DFT results

Within r2SCAN+rVV10, CeHIBr (No. 164) is found to have a computed Eg^SOC of 0.84 eV. InSnPo (R-3m) was studied in HSE, where its computed Eg^SOC equals 0.13 eV. Within r²SCAN, BaAu4Bi (No. 216) is found to have a computed Eg^SOC of 0.00 eV. Within HSE, BaPt2As2 (No. 139) is found to have a computed Eg^SOC of 0.00 eV. MgAu2Sb (No. 123) was studied in r²SCAN, where its computed Eg^SOC equals 0.00 eV. Ca2AuZn (No. 38) was studied in r²SCAN, where its computed Eg^SOC equals 0.00 eV. Within r²SCAN, La14MgBi (P4/mmm) is found to have a computed Eg^SOC of 0.00 eV. FeThBr (No. 164) was studied in r2SCAN+rVV10, where its computed Eg^SOC equals 0.00 eV. Within r²SCAN, IrAuSn4 (No. 123) is found to have a computed Eg^SOC of 0.00 eV. Within r²SCAN, ScMgAuGa (No. 216) is found to have a computed Eg^SOC of 0.00 eV. Within r²SCAN, HfZrZn17 (No. 160) is found to have a computed Eg^SOC of 0.00 eV. Within r2SCAN+rVV10, KIrSi (No. 129) is found to have a computed Eg^SOC of 0.00 eV.